Compound & System & Method & Remark & Ru 3d5/2 core-level shift with respect to the substrate line [eV] \\
\hline
clean (110)-oriented RuAl surface & surface Ru atom (bonded to H, 6 Al and 4 Ru, and to C of the adsorbate; 0.1 Å above the adsorbate-free surface's top heavy atom) beside intact adsorbed HCHO, adsorbed at an areal density of 1.00/nm² & PBEsol ΔSCF on r2SCAN+rVV10 geometries & its lab check passed, but had no case like this & 0.20 \\